Task: estimate the r2SCAN on HSE06 geometries result for the S-vacancy pair (S_{N}–V_{Al}) in AlN (charge -1, spin 1/2, about C1 symmetry, nucleus: N with 4 Al at 1.88 to 1.90 Å, 2.89 Å from the atom with the most spin, the lower in isotropic coupling's size of 2 such).
Answer: e²Qq/h (¹⁴N) -0.05 MHz and site spin magnetisation (Voronoi-cell integration) 0.034 electrons

Q: What does r2SCAN on r2SCAN+rVV10 geometries give for a surface Ru atom (bonded to 9 Ru, and to N of the adsorbate; 1.1 Å below the adsorbate-free surface's top heavy atom) beside reacted SiH3(NEt2) (split into C4H11NSi (on O and Ru) and 2 × H (on Ru)) on Ru(0001) surface with a 1/4 ML p(2×2) oxygen adlayer in hcp hollow sites (adsorbate coverage of 0.99 per nm²) (remark: other products may be lower)?
A: The ground-state q_Bader(Ru) is 0.14 e and the Bader charge on Ru in the core-hole state, including the charge of the hole is -0.16 e.

Q: What does transition-state theory on r2SCAN+rVV10 with PBEsol's prefactor give for a single Ag adatom at an A step (with a square microfacet) of Zr(0001) (remark: this method missed its lab check on barriers; the slab's magnetism may be an artefact)?
A: The terrace diffusion hop rate per path at 25 °C is 5.6e+10 s⁻¹.

Task: estimate the r2SCAN on r2SCAN+rVV10 geometries result for a surface N atom (bonded to H and 2 Si; 0.3 Å below the adsorbate-free surface's top heavy atom) beside reacted H2 (split into H (on N) and H (on Si)) on beta-Si3N4 (0001) (clean surface) (adsorbate coverage of 0.67 per nm²) (remark: the surface is metastable, as it has a lower form; other products may be lower).
Answer: ground-state q_Bader(N) -1.96 e and Bader charge on N in the core-hole state, including the charge of the hole -1.56 e

Q: What does HSE06 give for the C vacancy (V_C) near the SiO2/4H-SiC(1-100) interface (on the 4H-SiC side, 1.2 Å from interface 2, site with 4 Si nearest neighbors) (remark: one site in one model; a metastable level; this method missed its lab check)?
A: The optical transition level for charge 0 → -1 above EV of 4H-SiC is 3.53 eV, the reorganisation energy released in charge state -1 after vertical charge transition from 0 is 0.58 eV, the optical transition level for charge -1 → 0 above EV of 4H-SiC is 2.17 eV, the reorganisation energy released in charge state 0 after vertical charge transition from -1 is 0.78 eV and the 1D configuration coordinate offset ΔQ, charge states 0/-1 is 2.6 amu^½ Å.

Task: estimate the PBEsol result for the band of the rock of CH3 bonded to N (the 2nd highest in wavenumber of 3 such; 3 modes per cell) at the reacting site after the step Ge-H* + Hf(NMe2)4 → Ge-Hf(NMe2)3* + HNMe2 on H/Ge(100)-(2×1) at 1 ML coverage (one H on each dimerized Ge) (cell covering 1.3 square nanometres) (remark: not checked against measurements; the product may have lower forms).
Answer: surface-normal component of the infrared intensity per cell 4.2 km/mol

Q: What does r2SCAN give for a Zn atom (bonded to 3 O; 2.38 Å from the defect) at interstitial H (charge -1; as a hydroxyl; nearest metals Zn at 2.4 Å, Ga at 2.4 Å, Zn at 2.5 Å, Zn at 2.6 Å and Ga at 2.6 Å) in non-crystalline In–Ga–Zn oxide with [In]:[Ga]:[Zn] = 1:3:6 (remark: not checked against measurements; a learned potential made the glass; metals trap two of the electrons, and in HSE06 such forms are almost never as stable as charge +1; includes a lasting rearrangement of the glass; without the cell's charged background, about 0.2 eV higher per unit of positive charge; with the core hole its sign may differ)?
A: The initial-state ΔBE(Zn 1s) vs. the Zn mean in the defect-free film is 0.50 eV and the Zn 1s BE shift (initial state only, same atom, defective minus pristine) is -0.17 eV.

Task: estimate the HSE06 ΔSCF on r2SCAN+rVV10 geometries result for a surface Hf atom (bonded to 5 O and N, and to O of the adsorbate; 1.2 Å below the adsorbate-free surface's top heavy atom) beside intact adsorbed MeOH on amine-functionalized monoclinic HfO2(001) bearing 3.8 bridging NH2 and 3.8 bridging OH groups per square nanometer (adsorbate coverage of 0.95 per nm²) (remark: its lab check passed, but had no case like this; the surface is metastable, as it has a lower form; its calibration, in a metal, may not carry over; less sure for a transition metal in a compound).
Answer: EB(Hf 4f7/2) (adsorbate-free surface E_vac = 0, calibrated to one experimental line) 20.63 eV

Q: What does PBE0-D3(BJ) give for the gas-phase reaction LaCp2(NH2) → LaCp2 + NH2 (remark: not checked against measurements)?
A: The entropy of reaction at 298 K and 1 bar is 147 J/(mol K).

Task: estimate the PBEsol on HSE06 geometries result for interstitial Pt (Pt_{i}) in alpha-Al2O3 (space group R-3c, rhombohedral) (charge -1, spin 1/2, about C1 symmetry, nucleus: Al with 4 O at 1.77 to 2.00 Å, 2.29 Å from the atom with the most spin) (remark: this charge is never the stable one; the isotropic part lacks core polarization).
Answer: isotropic component of the aluminum-27 hyperfine interaction 106 MHz and b(²⁷Al) = (A∥ − A_iso)/2 4.55 MHz

Task: estimate the HSE06//r2SCAN+rVV10 result for the removal of one surface atom as H2O(g) on reconstructed fluorinated wurtzite ZnO(10-10) surface bearing F, after adsorption of 4.5 HF molecules per nm² (simulation cell with a 1.34 nm² cross-section parallel to the surface) (remark: not checked against measurements; a rebuilt layer, which a real surface needn't reach; an upper bound).
Answer: energy cost of removal at the easiest site found, with any ligands abstracted from the surface 1.60 eV

Task: estimate the optB88-vdW//rev-vdW-DF2 result for SiH2Br2 adsorbed on Si-terminated ZrSi2(021) (axes c < a < b) (remark: the same calculation in rev-vdW-DF2 missed its lab check on binding energies).
Answer: free energy of adsorption with harmonic vibrational contributions at 200 °C and 10 Pa 0.68 eV, free energy of adsorption with harmonic vibrational contributions at 300 °C and 10 Pa 0.94 eV and free energy of adsorption with harmonic vibrational contributions at 400 °C and 10 Pa 1.18 eV

Task: estimate the DD-RSH-CAM result for Bi at the Te position (Bi_{Te}) in Mg3CdTe4 (space group P-43m, cubic) (alloy with an ordered atomic arrangement).
Answer: nearest-neighbor Bi-Te distance (charge state +3) 2.94 Å, displacement of Bi from the lattice site in charge state +3 1.52 Å, nearest-neighbor Bi-Mg distance (charge state +2) 2.95 Å, displacement of Bi from the lattice site in charge state +2 1.02 Å, nearest-neighbor Bi-Mg distance (charge state +1) 2.92 Å and displacement of Bi from the lattice site in charge state +1 0.18 Å

Task: estimate the RPBE//r2SCAN+rVV10 result for the reaction O-H* + Ga(acac)3 → O-Ga(acac)2* + Hacac (first ligand exchange) on hydroxylated β-Ga2O3(010), with 5.8 terminal OH and 5.8 bridging OH per nm² (1.37 nm² cell) (remark: r2SCAN+rVV10 missed its lab check on barriers; the path ends above the lowest product, and the step's own rise may be far lower).
Answer: energetic span δE, max(Ej − Ei) with state j after state i, desorption included 2.26 eV

Q: What does r2SCAN give for Sn (space group I41/amd, tetragonal) (white-tin-type structure, (110)[001] shear, other stresses relaxed)?
A: The strain energy at 1.4% shear strain is 0.5 meV/atom, the strain energy at 3.5% shear strain is 2.9 meV/atom and the strain energy at 7% shear strain is 11.1 meV/atom.

Q: What does optB86b-vdW on r2SCAN geometries give for Sc migration by the vacancy mechanism in Ta2N (space group P-31m) (on Ta's site, paired with a vacancy of Ta) (remark: the same calculation in r2SCAN missed its lab check)?
A: The activation energy for diffusion with a frozen-in vacancy concentration is 3.64 eV.

Q: What does rev-vdW-DF2 give for Cu(dmap)2 adsorbed on Al-terminated θ-CuAl2(001) precovered with 15.9 Al per nm² (1.83 nm² cell, dmap: 1-dimethylamino-2-propoxide) (remark: this method missed its lab check on clean surfaces; an adsorbed state may be short-lived; a bond is so stretched that an adsorbate may be little more than its pieces; the clean surface was searched harder than the layer; it binds differently on the clean surface)?
A: The adsorption energy penalty vs. the clean surface (positive = weaker binding) is 0.52 eV.

Q: What does ωB97M-V//ωB97X-D3(BJ) give for the gas-phase protolysis Mo((CH3)3CN)2(N(CH3)2)2 + N2H4 → Mo((CH3)3CN)2(N(CH3)2)(NH2NH) + HN(CH3)2 (remark: this method missed its lab check on transition metals' reaction enthalpies)?
A: The reaction enthalpy ΔHr (298 K) is 2.7 kJ/mol, the free enthalpy of reaction ΔrG at 100 °C and 1 bar is 1.0 kJ/mol, the free enthalpy of reaction ΔrG at 200 °C and 1 bar is 0.0 kJ/mol, the free enthalpy of reaction ΔrG at 300 °C and 1 bar is -1.1 kJ/mol and the free enthalpy of reaction ΔrG at 400 °C and 1 bar is -2.3 kJ/mol.

Task: estimate the PBEsol result for Sr on Si's site in diamond cubic Si (space group Fd-3m) (charge +1, 1 unpaired electron, Sr relaxed off the site) (remark: rough, as its spin state depends on the k-points; rough, as an atom is too loosely held to be harmonic; rough, as it relaxed to another structure than r2SCAN's; that move may be an artifact of one k-point; sensitive to a small gap between the defect's levels).
Answer: Sr–Si stretching force constant for the nearest Si among the neighbors of Sr and of its initial site 3.6 eV/Å², k_stretch(Sr–Si) for the 2nd nearest Si neighbouring Sr or its starting site 2.7 eV/Å², stretching constant k(Sr–Si) for the 3rd–4th nearest Si among atoms neighboring Sr or its starting site 2.8 eV/Å² and Sr–Si stretching force constant for the 5th to 6th nearest Si among the neighbors of Sr and of its initial site 1.5 eV/Å²

Q: What does binary-encounter-Bethe (BEB) theory on Hartree-Fock orbitals with an ωB97M-V threshold give for gaseous Si(GeH3)F3 (name: trifluoro(germyl)silane) (remark: this method missed its lab check)?
A: The maximum total electron ionization cross section σ_max is 8.76 Å².

Task: estimate the ωB97M-V//ωB97X-D3(BJ) result for the gas-phase dissociation SnH3(hmds)⁻ → SnH2(hmds) + H⁻ (hmds: bis(trimethylsilyl)amido) (remark: not checked against measurements).
Answer: energy of dissociation at 0 K 2.48 eV

Q: What does HSE06 give for Cu on Ga's site in CuAu-I ordered InGaAs2 (space group P-4m2) (net spin 1 μB at charge -1 and 0 μB at charge -2) (remark: such barriers missed their lab check, and real ones can be far lower)?
A: The classical electron-capture energy barrier from the crossing of the configuration-coordinate curves, initial charge -1 is 0.01 eV, the electron capture barrier from Marcus theory (initial charge state -1) is 0.01 eV and the Marcus barrier for hole capture in charge state -2 is 0.36 eV.

Task: estimate the HSE06 on r2SCAN geometries result for In-doped MgZnO2 (Pmc2₁), 6.25% In_Zn, 1.3×10²¹ cm⁻³ (ordered alloy, periodic dopants in charge state q = 0, undoped lattice parameters from r2SCAN, w/o SOC) (remark: this method missed its lab check).
Answer: EF − EV 4.548 eV, blue shift of the absorption edge 0.719 eV, electron Drude effective mass 0.485 m₀ and unscreened Drude plasma energy 1.94 eV

Q: What does r2SCAN give for a Ga atom (neighbours O at 1.82, 1.85, 1.87 and 1.89 Å; nearest metal Ga at 2.90 Å) in amorphous oxide of Ga and Zn in the atomic ratio 5:1 (pristine, quenched model 3) (remark: not checked against measurements; a learned potential made the glass)?
A: The initial-state ΔBE(Ga 1s) vs. the Ga mean in the defect-free film is 0.39 eV.

Q: What does r2SCAN-D4/SMD//B3LYP-D4 with no outer waters give for the aqueous conversion of [Ce(C5H7O2)(H2O)6]³⁺ (square antiprismatic, singlet, ligand bound by 2 carbonyl O) to [Ce(C5H7O2)(H2O)7]³⁺ (capped square antiprismatic, singlet, ligand bound by 2 carbonyl O) (balanced by liquid water; ligand, in any protonation state: acetylacetonate) (remark: not checked against measurements)?
A: The standard Gibbs energy change (ΔG°, 25 °C) is -2.1 kJ/mol.

Q: What does rev-vdW-DF2 give for the band of the antisymmetric C-H stretch of CH3 bonded to N (the higher in wavenumber of 2 such; 6 modes per cell) at the reacting site after the step Ge-O-H* + Hf(NMe2)4 → Ge-O-Hf(NMe2)3* + HNMe2 (earlier: GeCl4 binds at O-H and loses Cl as HCl, then H2O replaces the grafted group's Cl with OH, releasing HCl (three times)) on α-cristobalite SiO2(101) with 4.9 single silanols per nm² (1.6 nm² cell) (remark: the product may have lower forms)?
A: The mean bond distance of the stretching bonds is 1.103 Å.

Task: estimate the HSE06 on r2SCAN geometries result for a Zn atom (bonded to 4 O and 1 H; to 4 O without the defect; 1.90 Å from the defect) at two interstitial H from a split H2 (charge 0; as one H on metal and a hydroxyl; the metals nearest to either H are Zn at 1.6 Å, Zn at 1.9 Å, Ga at 2.3 Å, Zn at 2.5 Å and In at 2.7 Å) in non-crystalline In–Ga–Zn oxide with [In]:[Ga]:[Zn] = 3:1:2 (remark: such values missed their lab check; a learned potential made the glass; includes a lasting rearrangement of the glass).
Answer: ⁶⁷Zn quadrupole coupling constant (C_Q) -29.4 MHz

Q: What does PBEsol + Landauer transport give for Mn substituting for Si at the Σ3 (112)[1-10] symmetric tilt grain boundary in fluorite CoSi2 (0.96 solute atoms per nm²) (remark: the same calculation in r2SCAN missed its lab check on pure metals' clean boundaries; what a magnetic solute adds depends strongly on the functional; may not be converged)?
A: The RA_doped − RA_clean is 0.12 fΩ m², the AR is 1.72 fΩ m², the mean probability of electron backscattering at the interface is 58.5 % and the Landauer conductance divided by cross-sectional area is 0.3392 ×10¹⁵ S/m².

Q: What does RPBE ΔSCF on r2SCAN+rVV10 geometries give for a surface Ta atom (bonded to 5 N, and to F of the adsorbate; 0.6 Å below the adsorbate-free surface's top heavy atom; one of 3 alike) beside intact adsorbed WF6 on distorted form of the adsorbate-free c-TaN(100) surface (adsorbate coverage of 0.65 per nm²) (remark: its lab check passed, but had no case like this; the thin slab distorts; the surface is metastable, as it has a lower form; a lower magnetic state wasn't used; the slab is probably too thin, so it may be 0.4 eV off; its calibration, in a metal, may not carry over; a bond of the surface opens)?
A: The EB(Ta 4f7/2) (EF = 0, calibrated to one experimental line) is 23.97 eV.

Task: estimate the HSE06 on r2SCAN geometries result for an In atom (bonded to 6 O; 2.20 Å from the defect) at an O vacancy (charge +2; the missing O was bonded to 3 In and 1 Ga; nearest metals In at 2.1 Å, In at 2.2 Å, In at 2.6 Å, Ga at 2.6 Å and In at 3.6 Å) in amorphous In-Ga oxide (In:Ga = 3:1) (remark: such values missed their lab check, which had only other elements; a learned potential made the glass).
Answer: ¹¹⁵In nuclear quadrupole coupling constant (C_Q) 161 MHz

Task: estimate the PBE0-D3(BJ) on r2SCAN+rVV10 geometries result for the reaction Si-CH3 + HBr → Si-Br + CH4 of one molecule with one Si-CH3 bond in porous organosilicate glass (SiCOH) with two methyl groups to three Si (modelled as Si27C18O45H54) (at one 1.84 Å bond picked as typical, with the attacked Si bonded to 3 O and 1 C, and the leaving C to 3 H and 1 Si at angles of 110°, 111° and 112° to the bond) (remark: barely checked against measurements; the glass is a bond-switching model; probably about 0.2 eV too low, to judge by coupled cluster on molecules).
Answer: energy of the transition state with respect to the separated reactants (free molecule and glass) 1.53 eV and barrier height from the molecule's lowest-energy configuration adjacent to the bond 1.95 eV

Task: estimate the r2SCAN+rVV10//rev-vdW-DF2 result for the gas-to-solid reaction forming one TiSi2(s) from TiCl4(g) and 12 SiH2I2(g), with 6 SiI4(g), 4 SiH3Cl(g) and 6 H2(g) as by-products (remark: this method missed its lab check, putting depositions too far uphill).
Answer: electronic energy of reaction 0.17 eV, ΔrG at 200 °C, pi = 1 bar for every gas -0.52 eV, ΔrG at 300 °C, pi = 1 bar for every gas -0.64 eV and ΔrG at 400 °C, pi = 1 bar for every gas -0.76 eV